Simulation summary

amorphous In-Zn-O with In:Zn = 1:3, O atom (bonded to 2 In and 2 Zn; 3.53 Å from the defect) at interstitial H (charge +1; as a hydroxyl; nearest metals Zn at 2.3 Å, Zn at 2.4 Å, Zn at 2.5 Å, Zn at 2.8 Å and In at 3.3 Å) by r2SCAN meta-GGA (remark: such values missed their lab check; a learned potential made the glass; includes a lasting rearrangement of the glass) → quadrupole coupling C_Q of ¹⁷O 2.88 MHz, field-gradient asymmetry η 0.70
bare Cu(110), band of the umbrella of CH3 bonded to N (mixed with the antisymmetric deformation of CH3 bonded to Si; 2 modes per cell) at the reacting site after the step SiMe3(NMe2) → SiMe3* + NMe2*, 1.1 nm² cell by r2SCAN+rVV10 (remark: the product may have lower forms) → share of the named motion in the band 73 %
amorphous In-Zn-O with In:Zn = 1:2, Zn atom (bonded to 4 O; 3.79 Å from the defect) at interstitial H (charge -1; as a hydroxyl; nearest metals In at 2.4 Å, Zn at 2.5 Å, Zn at 2.5 Å, In at 2.6 Å and Zn at 3.4 Å) by HSE06 on r2SCAN geometries (remark: such values missed their lab check; a learned potential made the glass; it may ionize in a larger cell; metals trap two of the electrons, and in HSE06 such forms are almost never as stable as charge +1) → quadrupole coupling C_Q of ⁶⁷Zn 18.6 MHz
(100)-oriented Si0.5Ge0.5 with a bare surface (tilted dimers, p(2×2) superstructure), Cl atom (bonded to Si, and to Si of the surface) of intact adsorbed SiMe3Cl, surface coverage 0.82 nm⁻² by PBEsol ΔSCF on r2SCAN+rVV10 geometries (remark: not checked against measurements; one random arrangement of the alloy; at best metastable, as a reacted form is lower) → core-level Cl 2p3/2 binding-energy shift (relative to Cl bonded to Si in gaseous SiMe3Cl) -0.23 eV